Computed values

Formula	Case	Functional	Remark	Thermodynamic energy threshold E_thr at 0 K [eV]
dissociative attachment process e + ZrCl2Br → Cl + ZrClBr⁻ in the gas phase	-	ωB97M-V//ωB97X-D3(BJ)	not checked against measurements; a ground state's spin is unsure	3.66
the gas-phase dissociative ionization e⁻ + SiHClBrI → SiHBrI + Cl⁺ + 2 e⁻	-	ωB97M-V//ωB97X-D3(BJ)	not checked against measurements	17.59
the gas-phase dissociative electron attachment e⁻ + Ru(EtCp)Me → RuMe⁻ + EtCp	-	ωB97M-V//ωB97X-D3(BJ)	not checked against measurements; spin-contaminated	3.20
gas-phase electron-impact dissociative ionization e + S2Cl2 → SSCl⁺ + Cl + 2e	parent molecule: disulfur dichloride	CCSD(T)//ωB97X-D3(BJ)	not checked against measurements	11.12
gas-phase dissociative electron attachment e⁻ + SnH2Me → SnH2⁻ + CH3	-	PBE0-D3(BJ)//ωB97X-D3(BJ)	not checked against measurements	0.53
electron attachment to an isolated RuO2(OH) molecule with dissociation into neutral RuO2 and the OH⁻ anion	-	CCSD(T)//ωB97X-D3(BJ)	not checked against measurements; some of this molecule's thresholds have a large triples correction	1.52
the gas-phase dissociative electron attachment e⁻ + TaF5(NMe3) → TaF5⁻ + NMe3	-	PBE0-D3(BJ)//ωB97X-D3(BJ)	not checked against measurements	0.23
gas-phase dissociative electron attachment e⁻ + GeH2(NCMe) → GeH(NCMe) + H⁻	NCMe: acetonitrile	PBE0-D3(BJ)//ωB97X-D3(BJ)	not checked against measurements	2.20
F⁻ + Mo(CF3)F4⁺ (rearranged) ion-pair channel of gas-phase Mo(CF3)F5 under electron impact	-	B2GP-PLYP-D3(BJ)//ωB97X-D3(BJ)	not checked against measurements	9.38
the gas-phase dissociative ionization e⁻ + Cu(NH3) → Cu + NH3⁺ + 2 e⁻	-	PBE0-D3(BJ)//ωB97X-D3(BJ)	not checked against measurements	10.53
gas-phase electron-impact dissociative ionization e + BCl3(OH2) → BCl2(OH2)⁺ + Cl + 2e	-	PBE0-D3(BJ)//ωB97X-D3(BJ)	not checked against measurements	10.62
the gas-phase dissociative ionization e⁻ + AgCl(CNMe) → AgCl⁺ + CNMe + 2 e⁻	CNMe: methyl isocyanide	ωB97M-V//ωB97X-D3(BJ)	not checked against measurements	11.38
gas-phase dissociative electron attachment e⁻ + MoCpBr → MoBr⁻ + Cp	-	r²SCAN-D4//ωB97X-D3(BJ)	not checked against measurements	2.25
gas-phase dissociative electron attachment e⁻ + SnF4(NCMe) → SnF4⁻ + MeCN	NCMe: acetonitrile	ωB97M-V//ωB97X-D3(BJ)	not checked against measurements	-1.71
gas-phase dissociative ionization e⁻ + GeH3(NEt2) → GeH2(NEt2)⁺ + H + 2 e⁻	-	PBE0-D3(BJ)//ωB97X-D3(BJ)	not checked against measurements	9.51
gas-phase dissociative ionization e⁻ + InF3(OMe2) → InF3⁺ + Me2O + 2 e⁻	-	PBE0-D3(BJ)//ωB97X-D3(BJ)	not checked against measurements	13.88
gas-phase dissociative ionization e⁻ + SnMe(NMe2)2 → SnMe(NMe2) + NMe2⁺ + 2 e⁻	-	B2GP-PLYP-D3(BJ)//ωB97X-D3(BJ)	not checked against measurements; a ground state's spin is unsure; the ion is taken intact, though it has a lower isomer	9.82
the gas-phase dissociative ionization e⁻ + ZrCp2 → ZrCp⁺ + Cp + 2 e⁻	-	PBE0-D3(BJ)//ωB97X-D3(BJ)	not checked against measurements	10.20
the gas-phase ion-pair formation e⁻ + V(NMe2) → V⁺ + NMe2⁻ + e⁻	-	CCSD(T)//ωB97X-D3(BJ)	not checked against measurements	9.33
electron attachment to an isolated CH3CHF2 molecule with dissociation into neutral CHF2 and the CH3⁻ anion	parent molecule: 1,1-difluoroethane	B2GP-PLYP-D3(BJ)//ωB97X-D3(BJ)	not checked against measurements	4.05
gas-phase dissociative electron attachment e⁻ + CF3C≡CH → CF3 + C2H⁻	parent molecule: 3,3,3-trifluoropropyne	ωB97M-V//ωB97X-D3(BJ)	not checked against measurements	2.37
gas-phase dissociative ionization e⁻ + Ni(MeCp)(allyl) → Ni(allyl)⁺ + MeCp + 2 e⁻	-	B2GP-PLYP-D3(BJ)//ωB97X-D3(BJ)	not checked against measurements	10.59
loss of Cl⁻ from ZrClI on gas-phase electron attachment to leave neutral ZrI	-	ωB97M-V//ωB97X-D3(BJ)	not checked against measurements; a ground state's spin is unsure	1.75
La–S bond scission on electron attachment to gas-phase LaS giving La⁻ and neutral S	-	PBE0-D3(BJ)//ωB97X-D3(BJ)	not checked against measurements; an atom's spin-orbit lowering may be too small	5.36
the gas-phase ion-pair formation e⁻ + AlH(vinyl) → Al(vinyl)⁺ + H⁻ + e⁻	-	ωB97M-V//ωB97X-D3(BJ)	not checked against measurements	8.87
gas-phase dissociative ionization e⁻ + Rh(MeCp)(C2H4) → Rh(C2H4) + MeCp⁺ + 2 e⁻	-	B2GP-PLYP-D3(BJ)//ωB97X-D3(BJ)	not checked against measurements; a ground state's spin is unsure	11.42
dipolar dissociation (DD) channel e⁻ + MoOBr → Br⁻ + [MoO]⁺ + e⁻ (gas phase)	-	r²SCAN-D4//ωB97X-D3(BJ)	not checked against measurements; a ground state's spin is unsure	8.47
the gas-phase dissociative ionization e⁻ + W(CO)4(CNMe) → W(CO)4 + CNMe⁺ + 2 e⁻	CNMe: methyl isocyanide	B2GP-PLYP-D3(BJ)//ωB97X-D3(BJ)	not checked against measurements	13.54
gas-phase dissociative attachment (e + Mo(PF3)2 → PF3 + Mo(PF3)⁻)	-	B2GP-PLYP-D3(BJ)//ωB97X-D3(BJ)	not checked against measurements; a ground state's spin is unsure	0.94
loss of H⁻ from TaHCl2 on gas-phase electron attachment to leave neutral TaCl2	-	ωB97M-V//ωB97X-D3(BJ)	not checked against measurements; a ground state's spin is unsure	2.39
gas-phase electron-impact dissociative ionization e + GeF4(OH2) → GeF3(OH2)⁺ + F + 2e	-	r²SCAN-D4//ωB97X-D3(BJ)	not checked against measurements	12.95
dipolar dissociation (DD) channel e⁻ + H3PO3 → H⁻ + [PO(OH)2]⁺ + e⁻ (gas phase)	parent molecule: phosphonic acid	PBE0-D3(BJ)//ωB97X-D3(BJ)	not checked against measurements	11.34